DFT results

With DFT-r2SCAN, we obtain for dihafnium sulfide (P3̄m1) a real part ε1 of the complex permittivity for 633 nm light of 6.8 and an imaginary part of the dielectric function at 633 nm of 17.

With r2SCAN+U, we obtain for CaInMo₂O₈ (I4̄) an elastic stiffness constant C11 of 215 GPa, an elastic stiffness constant C12 of 130 GPa, an elastic stiffness constant C13 of 62.0 GPa, an elastic stiffness constant C33 of 140 GPa, an elastic stiffness constant C44 of 27.5 GPa and an elastic stiffness constant C66 of 1.1 GPa.

Calculations on FeOCl-type titanium nitride bromide with r2SCAN+rVV10 yield a principal EFG component Vzz at the Ti site of 5.68 ×10²¹ V/m², an electric field gradient asymmetry η at the titanium nucleus of 0.59, a magnitude of CQ(Ti) of 33.9 MHz, a position of the highest-frequency peak in the titanium NQR spectrum of 7.00 MHz, a principal EFG component Vzz at the N site of 0.47 ×10²¹ V/m² and an electric field gradient asymmetry η at the nitrogen nucleus of 0.43.

With DFT-r2SCAN, we obtain for Fe₇Ge₆Ta₄ (Im3̄m) a principal EFG component Vzz at the Ta site of 37.8 ×10²¹ V/m², an electric field gradient asymmetry η at the tantalum nucleus of 0.02, a magnitude of CQ(Ta) of 2897 MHz, a position of the highest-frequency peak in the tantalum NQR spectrum of 621 MHz, a principal EFG component Vzz at the Ge site of 3.28 ×10²¹ V/m² and an electric field gradient asymmetry η at the germanium nucleus of 0.17.

Calculations on Hf₄NO (P2₁/c) with DFT-r2SCAN yield a formation energy per atom of -1.62 eV/atom.

With DFT-r2SCAN, we obtain for AuGa₅Sc₆ (Cmmm) a formation energy per atom of -0.67 eV/atom.

With r2SCAN+U, we obtain for Ca₂Ni₃O₈ (C2/m) an elastic stiffness constant C11 of 221 GPa, an elastic stiffness constant C12 of 84.7 GPa, an elastic stiffness constant C13 of 108 GPa, an elastic stiffness constant C22 of 245 GPa, an elastic stiffness constant C23 of 113 GPa and an elastic stiffness constant C33 of 254 GPa.

Calculations on C₁₂H₁₄N₂O₃S (P1̄) with r2SCAN+rVV10 yield a n(N 2p) per atom summed over filled states of 3.7, a normalized first moment of the occupied N 2p projected density of states about the VBM of -4.92 eV, a n(S 3p) per atom summed over filled states of 1.3 and a normalized first moment of the occupied S 3p projected density of states about the VBM of -7.54 eV.